Computed values

We ran BLYP+D3 on the (100) facet of lithium chloride (LiCl2) in No. 2 (10.5 Å thick film) (remark: doubtful: it includes the strain energy of another functional's geometry) and found that its specific surface energy is 0.26 J/m2.

When the (101) facet of Ca-Mg compound Ca3Mg4 in No. 139 (7.4 Å thick film) is calculated with DFT (PBEsol), the specific surface energy is 0.73 J/m2.

We ran DFT (r2SCAN) on the (10-10) facet of GaF3 (gallium fluoride) in No. 167 (4.3 Å thick film) (remark: doubtful: the cells may differ in a second way, such as a distortion that only some of them made, so their differences needn't come from the stated change) and found that its specific surface energy is 0.57 J/m2.

When the (11-20) facet of potassium praseodymium oxide (KPrO2) in No. 166 (3.6 Å thick film) is calculated with DFT (PBEsol), the specific surface energy is 0.70 J/m2.

We ran DFT (PBEsol) on the (10-11) facet of Co-Ni compound CoNi in No. 164 (4.1 Å thick film) and found that its specific surface energy is 3.03 J/m2.

When the (110) facet of Sc-Zn-Al compound Sc3Zn4Al2 in No. 12 (7.7 Å thick film) is calculated with hybrid DFT (HSE06) (remark: doubtful: it includes the strain energy of another functional's geometry), the specific surface energy is 1.61 J/m2.

When the (010) facet of Sc-Ag-Zn compound ScAg2Zn in No. 63 (10.2 Å thick film) is calculated with DFT (r2SCAN), the specific surface energy is 1.07 J/m2.

We ran DFT (r2SCAN) on the (001) facet of zirconium copper germanide (ZrCuGe) in No. 129 (20.0 Å thick film) and found that its specific surface energy is 1.96 J/m2.

When the (010) facet of AlNbO4 (aluminum niobate) in No. 18 (4.9 Å thick film) is calculated with DFT (PBEsol), the specific surface energy is 1.11 J/m2.

We ran r2SCAN+SOC on the (101) facet of Ir-Pt compound Ir5Pt in No. 123 (10.6 Å thick film) (remark: doubtful: it includes the strain energy of another functional's geometry) and found that its specific surface energy is 2.66 J/m2.

When the (100) facet of sodium gallium iodide (Na4GaI5) in No. 12 (13.1 Å thick film) is calculated with PET-OMat-S (machine-learned potential), the specific surface energy is 0.23 J/m2.

When the fluorite protactinium dioxide (110) surface (3.8 Å thick film) is calculated with DFT (PBEsol), the specific surface energy is 1.25 J/m2.

When the (110) facet of gallium aluminum nitride (GaAl4N5) in No. 87 (9.1 Å thick film) is calculated with vdW-DF3-opt2 (remark: doubtful: it includes the strain energy of another functional's geometry), the specific surface energy is 2.33 J/m2.

When the (10-10) surface of Ni3In in P63/mmc (4.6 Å film) is calculated with DFT (PBEsol), the specific surface energy is 1.54 J/m2.

When the (100) facet of Hf-Ti-Ga compound HfTi2Ga2 in No. 127 (3.6 Å thick film) is calculated with SG4 (remark: doubtful: it includes the strain energy of another functional's geometry), the specific surface energy is 2.31 J/m2.

When the (10-10) surface of Li4BaBi2 in R-3m (7.0 Å film) is calculated with HSE12 (remark: doubtful: it includes the strain energy of another functional's geometry), the specific surface energy is 0.70 J/m2.

When the HfGeN2O (010) surface in No. 9 (9.3 Å thick film) is calculated with MACE-MPA-0 (machine-learned potential) (remark: doubtful: the cells may differ in a second way, such as a distortion that only some of them made, so their differences needn't come from the stated change), the specific surface energy is 1.25 J/m2.

We ran optB88-vdW on the (100) surface of LiZnPO4 in I-4 (9.5 Å film) (remark: doubtful: it includes the strain energy of another functional's geometry) and found that its specific surface energy is 0.91 J/m2.

When the (001) facet of Pd-Au-Al compound PdAu3Al in No. 12 (18.4 Å thick film) is calculated with SevenNet-0 (machine-learned potential), the specific surface energy is 0.98 J/m2.

When the (11-20) facet of Ru-Pt-Au compound RuPt2Au in No. 166 (5.5 Å thick film) is calculated with SOGGA (remark: doubtful: it includes the strain energy of another functional's geometry), the specific surface energy is 2.38 J/m2.

We ran WC on the ReB2-type ruthenium diboride (10-10) surface (5.0 Å thick film) (remark: doubtful: it includes the strain energy of another functional's geometry) and found that its specific surface energy is 2.73 J/m2.

When the (100) facet of In-Ga-Al compound InGa4Al in No. 12 (13.5 Å thick film) is calculated with WC (remark: doubtful: it includes the strain energy of another functional's geometry), the specific surface energy is 0.57 J/m2.

When the (110) facet of Rh-Pd-Ni compound RhPd4Ni4 in No. 139 (16.8 Å thick film) is calculated with MACE-MPA-0 (machine-learned potential), the specific surface energy is 1.60 J/m2.

When the (0001) surface of Mg3YZn3 in P63/m (9.1 Å film) is calculated with N12-SX (remark: doubtful: it includes the strain energy of another functional's geometry), the specific surface energy is 1.10 J/m2.

When the (101) facet of Co-Pd-Al compound CoPd4Al5 in No. 123 (11.6 Å thick film) is calculated with HSE12s (remark: doubtful: it includes the strain energy of another functional's geometry), the specific surface energy is 1.97 J/m2.

We ran DFT (PBEsol) on the (11-20) facet of lithium niobium vanadium selenide (Li2NbVSe4) in No. 187 (6.8 Å thick film) and found that its specific surface energy is 1.15 J/m2.

When the (010) facet of yttrium zirconium nitride (Y5ZrN6) in No. 12 (15.3 Å thick film) is calculated with DFT (PBEsol), the specific surface energy is 2.23 J/m2.

When the (11-20) facet of cesium cadmium bismuth bromide (CsCdBiBr6) in No. 149 (3.6 Å thick film) is calculated with r2SCAN+D3(BJ)-ATM+SOC (remark: doubtful: it includes the strain energy of another functional's geometry), the specific surface energy is 0.18 J/m2.

We ran rVV10 on the (010) facet of plutonium nickel carbide (PuNiC2) in No. 38 (4.5 Å thick film) (remark: doubtful: it includes the strain energy of another functional's geometry) and found that its specific surface energy is 2.08 J/m2.

We ran PET-OMAD-S (machine-learned potential) on the (110) surface of Sc4RhGa3 in P4/mmm (4.7 Å film) and found that its specific surface energy is 1.36 J/m2.

When the (110) facet of cesium gold bromide (Cs3Au2Br) in No. 123 (8.9 Å thick film) is calculated with hybrid DFT (HSE06), the specific surface energy is 0.13 J/m2.

We ran DFT (r2SCAN) on the (110) facet of In-Sn compound InSn in No. 141 (6.9 Å thick film) and found that its specific surface energy is 0.27 J/m2.